DFT results

## 4H-silicon carbide, P–Sc complex (P_C–Sc_Si), 4H polytype, charge +1, spin 1/2, on the quasi-cubic site of C and the quasi-cubic site of Si, about Cs symmetry, nucleus: Si with 4 C at 1.86 to 1.88 Å, 1.86 Å from the atom with the most spin, mean of 2 alike
DFT-HSE06 results
remark: the isotropic part lacks core polarization
²⁹Si principal hyperfine coupling constant (smallest in magnitude): 28.9 MHz
intermediate-magnitude principal value of the ²⁹Si hyperfine tensor: 29.2 MHz
²⁹Si A-tensor eigenvalue of greatest magnitude: 30.5 MHz